Calculated properties

compound  symmetry  system  method  remark  result
GeS2 (amorphous)  -  one HCl molecule, single-cell bottleneck, center-to-nearest-atom distance 2.56 Å in the pristine glass, closest approach 1.97 Å between H and S  r2SCAN on r2SCAN+rVV10 geometries  not checked against measurements; a learned potential made the glass; for the intact gas, which may also react with the glass  barrier to permeation (highest point of the easiest path through the glass, relative to the free gas) 0.85 eV; barrier to diffusion (highest point of the easiest path through the glass, relative to the lowest site) 1.04 eV
isolated Cu adatom on Cu(100) with 0.25 ML of Sn substituted into the surface layer  -  -  r2SCAN+rVV10  not checked against measurements; the adatom is partly embedded, or the surface buckles under it; the added element's arrangement is assumed  barrier for exchange with a surface atom 0.373 eV
pristine Pt(111)  -  Si atom (in C5H16NSi2; bonded to N and 2 C, and to Pt of the surface) of reacted SiMe3(NHSiMe3) (split into C5H16NSi2 (on Pt) and CH3 (on Pt)), 0.94 nm⁻² coverage  RPBE ΔSCF on r2SCAN+rVV10 geometries  its lab check passed, but had no case like this; other products may be lower  core-level Si 2p3/2 binding energy (from the Fermi level, calibrated to one measured line) 100.07 eV
the reaction MoF5* + H* → MoF4* + HF* on Si-terminated Mo3Si(110) precovered with 14.8 H per nm²  -  1.35 nm² cell  rev-vdW-DF2  this method missed its lab check on clean surfaces' barriers; the layer rearranges into a higher form than its reference, and a lower one may exist; only an estimate, as no saddle converged  energy of the transition state less that on the clean surface, both relative to the gas 0.96 eV
formation of [Ti(NH2OH)(H2O)5]³⁺ from [Ti(H2O)6]³⁺ and NH2OH in water with loss of H2O  -  ligand, in any protonation state: hydroxylamine  PBE0-D3(BJ)/SMD//B3LYP-D4 with 12 explicit outer waters  the same calculation in ωB97M-V/SMD missed its lab check; the method's mean absolute error on like measurements is 3.3 log units  log10 of the binding constant at 25 °C 4.2
HfO2 (hafnium(IV) oxide)  Pca2_1, orthorhombic  La-vacancy pair (La_Hf–V_O), charge 0, spin 1/2, on the O site with 3 Hf at a mean 2.10 Å, about C1 symmetry, nucleus: La with 7 O at 2.30 to 2.82 Å, part of the defect, 3.68 Å from the atom with the most spin  PBEsol on HSE06 geometries  the electron may be partly the host's own  net spin on the atom (in its Voronoi cell) 0.199 electrons
free-standing rutile (P42/mnm) SnO2(110) slab with 4 cation layers  -  (2×1) cell, 2 HF(ads)/43 Å² on each side  one-shot HSE06 on r2SCAN+rVV10 orbitals and geometries  not checked against measurements; sensitive to the arrangement of H  change in ionisation energy from the bare film (from the bulk band edge, mean of both faces) 0.21 eV
non-crystalline In–Ga–Zn oxide with [In]:[Ga]:[Zn] = 4:1:1  -  O atom (bonded to 4 In; 2.80 Å from the defect) at an O vacancy (charge 0; the missing O was bonded to 4 In; nearest metals In at 1.8 Å, In at 2.0 Å, In at 2.4 Å, In at 2.7 Å and In at 3.6 Å)  HSE06 on r2SCAN geometries  such values missed their lab check; a learned potential made the glass; it may ionize in a larger cell  quadrupole coupling C_Q of ¹⁷O -4.04 MHz
the gas-phase abstraction Ti(CH3CH(CH3)O)4 + CH3 → Ti(CH3CH(CH3)O)3(CH3C(CH3)O) + CH4  -  -  ωB97X-D3(BJ)  -  C-H distance (reacting bond in the first reactant) 1.11 Å; C-H Mayer bond order (reacting bond in the first reactant) 0.93; Hirshfeld charge on the Ti in the first reactant 0.60 e; Hirshfeld charge on the C at the reaction site in the first reactant 0.04 e
wurtzite-phase Al0.67Sc0.33N (0001) layer between two grounded Ru (0001) contacts  -  8 cation planes thick, ordered alloy with zigzag chains of the rarer cation, hcp Ru strained to fit the film, abrupt single-domain model, with 1 N added for each outermost cation at its top interface, polarized toward the top interface  LDA on r2SCAN+rVV10 geometries  not checked against measurements  shift of the top interface's electron barrier from the stoichiometric interface's 0.22 eV
acetylacetone (enol) adsorbed on InP(100)-(2×2), ending in P dimers with one H each  -  coverage 0.72 per nm², intact  RPBE-D3//r2SCAN+rVV10  not checked against measurements  adsorption energy (negative if bound) -0.74 eV
Mo5Si3 thermal ALD with alternating MoF6 and Si3H8 pulses, MoF6 first, on Si-terminated Mo5Si3(110)  -  doses: 10 Pa for 2 s then 100 Pa for 10 s, with 5 s purges  a mean-field microkinetic model on rev-vdW-DF2 (worse than guessing on published processes)  this model missed its lab check; some by-products' volatility is assumed; saturation is unsure, as dense layers rebuild the surface; self-limited growth, off the film's composition  net Mo growth per cycle (200 °C) 0.23 atoms/nm²; net Si growth per cycle (200 °C) 0.47 atoms/nm²
Al3Sc (scandium trialuminide)  Pm-3m, cubic  free-standing (110) nanofilm (thickness 1.3 nm), 9 atomic layers thick, Al-terminated top and bottom, top side covered with 4.2 ordered Cl adatoms per nm²  r2SCAN  -  relaxed interlayer spacing (layers 1 and 2 from the top) 1.370 Å; relaxed interlayer spacing (layers 2 and 3 from the top) 1.508 Å; relaxed interlayer spacing (layers 3 and 4 from the top) 1.436 Å
S-for-anion substituted Pca21 ZrO2, 1.56% of the anion sites  -  polarization flipped uniformly in a stress-free Zr32O63S cell, Pbcm route with oxygen moving to the other side of the cation planes  HSE06 on r2SCAN+rVV10 geometries  -  calculated band gap (at the transition state) 4.60 eV
gaseous Y(NCO)3  -  name: tris(isocyanato)yttrium  B2GP-PLYP-D3(BJ)//ωB97X-D3(BJ)  not checked against measurements  vertical ionization energy 10.45 eV; adiabatic ionization energy 10.15 eV; vertical electron affinity 1.49 eV; adiabatic electron affinity 1.68 eV; anion vertical detachment energy 1.95 eV
β-trisilicon tetranitride  -  C-Mg pair (C_Si–Mg_Si), charge -1, spin 1/2, about C1 symmetry, nucleus: Si with 4 N at 1.70 to 1.74 Å, 1.7 Å from the atom with the most spin  HSE06  -  net spin on the atom (in its Voronoi cell) 0.008 electrons; net s spin on the atom (in its PAW sphere) -0.003 electrons; net p spin on the atom (in its PAW sphere) -0.004 electrons; net d spin on the atom (in its PAW sphere) 0.008 electrons